Computed values

When orthorhombic Li<sub>2</sub>Pd<sub>3</sub>Pt<sub>9</sub>Cd<sub>2</sub> [Fmm2] is calculated with r²SCAN, the E<sub>form</sub> is -0.3 eV/atom. When rhombohedral Sc<sub>2</sub>YInO<sub>6</sub> [R3] is calculated with r²SCAN, the E<sub>form</sub> is -3.3 eV/atom. When cubic Sc<sub>2</sub>PtZn [Fm-3m] is calculated with PBE (remark: doubtful: it includes the strain energy of another functional's geometry), the E<sub>form</sub> is -0.8 eV/atom. We ran optB88-vdW on monoclinic TaNbWSe<sub>4</sub>S<sub>2</sub> [Cm] (remark: doubtful: it includes the strain energy of another functional's geometry) and found that its E<sub>form</sub> is -0.9 eV/atom. We ran PBE on hexagonal BaSr<sub>3</sub>H<sub>6</sub>N<sub>2</sub>Se<sub>12</sub> [P-6] and found that its E<sub>form</sub> is -0.5 eV/atom. When orthorhombic Si<sub>2</sub>GeO<sub>6</sub> [C222] is calculated with PBEsol (remark: doubtful: it includes the strain energy of another functional's geometry), the E<sub>form</sub> is -2.4 eV/atom. When monoclinic Ca<sub>4</sub>PAsI<sub>2</sub> [C2/m] is calculated with LDA (remark: doubtful: it includes the strain energy of another functional's geometry), the E<sub>form</sub> is -1.7 eV/atom. When rhombohedral Ag<sub>2</sub>Ti<sub>3</sub>TeP<sub>6</sub>O<sub>24</sub> [R3] is calculated with PBEsol, the E<sub>form</sub> is -2.2 eV/atom. When orthorhombic SrSiN<sub>2</sub> [Cmce] is calculated with revPBE+D3(BJ) (remark: doubtful: it includes the strain energy of another functional's geometry), the E<sub>form</sub> is -1.3 eV/atom. We ran r2SCAN+rVV10 on a sheet of orthorhombic Sn<sub>2</sub>S<sub>3</sub>Se [Pmc2<sub>1</sub>] (1L) (remark: doubtful: it includes the strain energy of another functional's geometry) and found that its E<sub>form</sub> is -0.5 eV/atom. We ran LDA on chalcopyrite ZnGeP<sub>2</sub> (remark: doubtful: it includes the strain energy of another functional's geometry) and found that its E<sub>form</sub> is -0.1 eV/atom. Experimentally, it has a formation enthalpy of -96.7 kJ/mol. We ran PET-MAD-S 1.6 (machine-learned potential) on TaNb3N4 [Imm2] and found that its E<sub>form</sub> is -1.3 eV/atom. When tetragonal Cs<sub>2</sub>PtClF<sub>5</sub> [I4mm] is calculated with PBEsol, the E<sub>form</sub> is -2.0 eV/atom. When a sheet of BiSbSe<sub>3</sub> is calculated with PBE+D3(BJ) (remark: doubtful: it includes the strain energy of another functional's geometry), the E<sub>form</sub> is -0.3 eV/atom. We ran PET-OMAD-S (machine-learned potential) on tetragonal Hf<sub>4</sub>ZnSi [I422] and found that its E<sub>form</sub> is -0.5 eV/atom. We ran PBEsol on orthorhombic Ba<sub>3</sub>SrBi<sub>2</sub> [Immm] and found that its E<sub>form</sub> is -0.9 eV/atom.